First-principles data

Formula	Space group	Functional	Remark	Result
orthorhombic SrV₂O₄	No. 63	DFT (PBEsol)	doubtful	largest atomic spin magnetic moment 1.429 μ_B
trigonal Hf₂SnS₄Se₂	No. 156	DFT-LDA	doubtful: the gap is so narrow that the bands may be inverted	conduction-band effective mass 0.42 mₑ